amorphous In-Ga oxide (In:Ga = 1:2), Ga atom (bonded to 4 O; 2.88 Å from the defect) at interstitial H (charge -1; as H on metal; nearest metals Ga at 1.6 Å, Ga at 1.8 Å, Ga at 2.9 Å, Ga at 3.1 Å and In at 3.2 Å) | HSE06 on r²SCAN geometries (remark: such values missed their lab check; a learned potential made the glass; usually not the lowest form at this charge; includes a lasting rearrangement of the glass; the sign means little, as η is near 1) | quadrupole coupling C_Q of ⁷¹Ga -8.1 MHz
amorphous oxide with a metal composition of In:Ga:Zn = 1:4:1, Ga atom (bonded to 4 O; 2.31 Å from the defect) at an O vacancy (charge +2; the missing O was bonded to 3 Ga; nearest metals Ga at 1.7 Å, Ga at 2.3 Å, Ga at 2.3 Å, Ga at 3.4 Å and Ga at 3.6 Å) | HSE06 on r²SCAN geometries (remark: such values missed their lab check; a learned potential made the glass) | quadrupole coupling C_Q of ⁷¹Ga 20.9 MHz